Simulation summary

formula; space group; method; result
mercury manganese oxide (Hg2Mn3O8); C2/m, no. 12; r2SCAN+U; ΔE to next VB (same spin) 0.04 eV
intermetallic BaAuZn2Al; Imm2, no. 44; r2SCAN meta-GGA; "Bader partial charge averaged over Ba sites 1.27 e; Bader partial charge averaged over Au sites -1.63 e; Bader partial charge averaged over Zn sites -0.29 e; Bader partial charge averaged over Al sites 0.94 e"
VNiRuGe; I-4m2; r2SCAN meta-GGA; "Js 0.22 T; spin polarization P at the Fermi energy 83 %"
intermetallic Hf2Co; Pnma, no. 62; r2SCAN meta-GGA; formation energy from the elements -0.2 eV per atom
ordered NaIn1.5Ga0.5Br3; C2/m, no. 12; r2SCAN+rVV10 shifted to the HSE06 gap; "refractive index n at 6° from [100] (λ = 589 nm) 2.40; refractive index nb at 589 nm 2.45; principal refractive index at 589 nm (axis nearly normal to the ab plane) 2.47"
Cs2CuCdBr6; I4/mmm; r2SCAN+rVV10; formation energy from the elements -1.3 eV per atom
SrAl; P63/mmc; r2SCAN+rVV10; "mean Bader atomic volume of strontium 39.2 Å^3; mean Bader atomic volume of aluminum 34.4 Å^3"
MgNbRhIr; F-43m; r2SCAN meta-GGA; "minimum Mg–Ir interatomic distance 2.72 angstrom; minimum Mg–Rh interatomic distance 2.72 angstrom; minimum Nb–Rh interatomic distance 2.72 angstrom"
D019 WIr3; P63/mmc; r2SCAN meta-GGA; "wavelength of the reflectance dip 610 nm; reflectivity at the bottom of the spectral dip 54 %"
HfMn2Pd8; C2/m; r2SCAN meta-GGA; net spin moment 0.0 μB/atom
lanthanum magnesium manganese silicide (LaMgMnSi2); I-4m2, no. 119; r2SCAN meta-GGA; atomic volume 20 Å³/atom
intermetallic ScAgAu2Al2; P-3m1, no. 164; r2SCAN meta-GGA; "Bader partial charge averaged over Sc sites 1.62 e; Bader partial charge averaged over Ag sites -0.40 e; Bader partial charge averaged over Au sites -2.20 e; Bader partial charge averaged over Al sites 1.59 e"